Computed values

DFT (r2SCAN) gives PbPtO3 in Cmcm a calculated Eg^dir of 0.901 eV.
hybrid DFT (HSE06) gives Pb5Hf3Ti2O15 in R3m (at 5 GPa) a calculated E_gap of 3.83 eV.
hybrid DFT (HSE06) gives MgCdSe2 in Amm2 (+1% biaxial strain in the (100) plane) a photon energy at which the absorption coefficient reaches 10 μm⁻¹ of 3.652 eV, a reflectivity at 589 nm of 15.69 %, a real refractive index (589 nm) of 2.312, an optical extinction coefficient at a wavelength of 589 nm of 0.000, a real refractive index (193 nm) of 2.460 and an optical extinction coefficient at a wavelength of 193 nm of 1.515.
DFT (PBEsol) predicts that MnFeSn in Pnma (remark: without LO-TO splitting) has a top zone-centre optical mode of 259 cm-1.
PET-MAD-S 1.6 (machine-learned potential) predicts that La4Cd4SiGe3 in C2 has an E_form of -0.60 eV atom⁻¹.
sX-LDA predicts that BaPb4S5 in Immm (on the lattice of BaPb4Se5) has a calculated Eg^dir of 1.496 eV.
EAM (force field) gives Pd5Al3 in Cmmm (remark: doubtful: it relaxed to a cell whose proportions differ from the given one's by over 8%) a bulk modulus of 136 GPa.
DFT (r2SCAN) predicts that TaRhCoZn in F-43m (+2.4% biaxial strain in the (110) plane) has a DOS near EF (about ±0.2 eV) of 0.410 states/eV per atom, an average band velocity magnitude at EF of 3.020 10⁵ m/s, a spin polarization P close to the Fermi level of 84.31 % and a largest local magnetic moment (spin contribution) of 1.316 μB.